Q: What does HISS give for the (11-20) surface of Zr3Ta2AlC2 (space group P3m1) (6.3 Å film)?
A: The work function is 3.21 eV.